First-principles data

1. clean TiN(100), reaction MoO2Br2 → MoO2Br* + Br* at a full inhibitor layer of butanethiol (bound by BuSH → C4H9S* + ½ H2; 5.6 per nm²), 1.78 nm² cell, gas at 10 Pa: transition-state theory on optB88-vdW//r2SCAN+rVV10 (remark: not checked against measurements; from a constrained structure, not a true saddle; other bonds change too; the inhibitors move aside, over an unknown barrier; the reference layer relaxed to a lower form; the top is only an upper limit; the top may be a constrained point on the way into the layer; with estimated vibrations) log10[k(400 °C)/s⁻¹] for the adsorbed precursor state reacting 1.6, log10 kr (reverse reaction, kr in s⁻¹) at 400 °C -1.7, log10 of the fraction of impinging molecules that react at 400 °C -12.9
2. a-HfO2 with a surface OH coverage of 6.7 per nm², reaction O-H* + HfCl4 → O-HfCl3* + HCl at a full inhibitor layer of butyltrihydroxysilane (bound by Si(nBu)(OH)3 + OH* → SiC4H11O3* + H2O; 4.2 per nm²), 1.19 nm² cell, gas at 10 Pa: transition-state theory on HSE06-D3(BJ)//r2SCAN+rVV10 (remark: not checked against measurements; an unconfirmed saddle; one patch of a glass that a learned potential made; other bonds change too; the reference layer relaxed to a lower form; with estimated vibrations) log10[k(250 °C)/s⁻¹] for the adsorbed precursor state reacting 2.4
3. SiOCH model surface of methylated a-SiO2 (2.8 Si-CH3/nm², 1.4 OH/nm²), reaction O-[C3H9Si]* + Mn(iPr-amd)2 → O-Mn(iPr-amd)* + [C3H9Si]iPr-amd (Mn(iPr-amd)2 = bis(N,N'-diisopropylacetamidinato)manganese) at a full inhibitor layer of (dimethylamino)trimethylsilane (bound by SiMe3(NMe2) + H* → SiC3H9* + C2H7N; 0.7 per nm²), 1.45 nm² cell, gas at 10 Pa: transition-state theory on rev-vdW-DF2//r2SCAN+rVV10 (remark: not checked against measurements; one patch of a glass that a learned potential made; the slab may have a lower form; with estimated vibrations) log10[k(250 °C)/s⁻¹] for the adsorbed precursor state reacting -12.4
4. bare (110) face of tungsten, reaction Hf(MeCp)2Me(OMe) → Hf(MeCp)2(OMe)* + Me* (Hf(MeCp)2Me(OMe) = methoxo(methyl)bis(methylcyclopentadienyl)hafnium) at a full inhibitor layer of butanethiol (bound by BuSH → C4H9S* + ½ H2; 6.1 per nm²), 1.48 nm² cell, gas at 10 Pa: transition-state theory on rev-vdW-DF2//r2SCAN+rVV10 (remark: not checked against measurements; from a constrained structure, not a true saddle; with estimated vibrations) log10[k(250 °C)/s⁻¹] for the adsorbed precursor state reacting -64.5
5. bare Cu(111), reaction [C4H9S]* + Hf(MeCp)2Me2 → Me* + [C4H9S]Hf(MeCp)2Me (Hf(MeCp)2Me2 = dimethylbis(methylcyclopentadienyl)hafnium) at a full inhibitor layer of butanethiol (bound by BuSH → C4H9S* + ½ H2; 6.1 per nm²), less one molecule per cell,, 1.48 nm² cell, gas at 10 Pa: transition-state theory on optB88-vdW//r2SCAN+rVV10 (remark: not checked against measurements; an inhibitor lifts off the surface, over an unknown barrier; from a constrained structure, not a true saddle; with estimated vibrations) log10[k(250 °C)/s⁻¹] for the adsorbed precursor state reacting -25.1
6. bare (0001) face of ruthenium, reaction Ru(tmm)(CO)3 → Ru(tmm)(CO)2* + CO* (Ru(tmm)(CO)3 = tricarbonyl(trimethylenemethane)ruthenium) at a full inhibitor layer of FC6H4NH2 (bound by FC6H4NH2 → C6H5NF* + ½ H2; 2.5 per nm²), 1.57 nm² cell, gas at 10 Pa: transition-state theory on rev-vdW-DF2//r2SCAN+rVV10 (remark: not checked against measurements; from a constrained structure, not a true saddle; the inhibitors move aside, over an unknown barrier; the top may be a constrained point on the way into the layer; with estimated vibrations) log10[k(250 °C)/s⁻¹] for the adsorbed precursor state reacting -5.4
7. a-Al2O3 with a surface OH coverage of 7.2 per nm², reaction SiH3Cl → SiH3* + Cl* (with one of the surface's OH pulled off it and onto the Si in the product's settled form, so that the unit has no bond to the surface), 1.11 nm² cell, gas at 10 Pa: transition-state theory on HSE06-D3(BJ)//r2SCAN+rVV10 (remark: r2SCAN+rVV10 missed its lab check on sticking probabilities; a lower path may exist; includes a surface proton's move; one patch of a glass that a learned potential made; the slab has a lower form; with estimated vibrations) log10[k(250 °C)/s⁻¹] for the adsorbed precursor state reacting 0.1